First-principles data

Crystal, System, Functional, DOS within ~0.2 eV of E_F [states/eV per atom]
CuAl2-type NiTa2(101), 5.8 Å film, GGA-PBE, 1.181